At the PBE0 level, the C–Hf complex (CAl–HfAl) in α-Al₂O₃ (remark: C_Al–Hf_Al(0) has rearranged away from the named sites) shows a transition level above valence band (+2/0) of 4.65 eV.
At the r2SCAN with HSE06 band edges level, an interstitial H atom (Hᵢ) in monoclinic CFN₂Y (P2₁/m) shows a transition level above valence band (+1/-1) of 2.75 eV and a transition level below conduction band (+1/-1) of 1.81 eV.